First-principles data

Compound; Space group; Theory; Energy relative to the P4mm order with 29% unlike pairs [meV/atom]
SnCdPb2Te4; Imm2, #44; DFT-r2SCAN; -1.351